DFT results

r²SCAN predicts that Sc<sub>4</sub>BCl<sub>6</sub> (Pbam) has a scandium 3d density of states at the Fermi energy per eV per scandium atom of 0.92, a boron 2p density of states at the Fermi energy per eV per boron atom of 0.043 and a chlorine 3p density of states at the Fermi energy per eV per chlorine atom of 0.033.

r²SCAN gives V<sub>2</sub>Co<sub>2</sub>Au (P4/mbm) a vanadium 3d density of states at the Fermi energy per eV per vanadium atom of 1.12, a cobalt 3d density of states at the Fermi energy per eV per cobalt atom of 0.56 and a gold 5d density of states at the Fermi energy per eV per gold atom of 0.21.

r2SCAN+rVV10 predicts that La7CuBr12 (R-3) has a lanthanum 5d density of states at the Fermi energy per eV per lanthanum atom of 0.91, a lanthanum 4f density of states at the Fermi energy per eV per lanthanum atom of 0.083, a copper 3d density of states at the Fermi energy per eV per copper atom of 0.25 and a bromine 4p density of states at the Fermi energy per eV per bromine atom of 0.032.

r²SCAN predicts that Co<sub>6</sub>Ni<sub>5</sub>Rh (Cmmm) has a cobalt 3d density of states at the Fermi energy per eV per cobalt atom of 0.88, a nickel 3d density of states at the Fermi energy per eV per nickel atom of 0.54 and a rhodium 4d density of states at the Fermi energy per eV per rhodium atom of 0.44.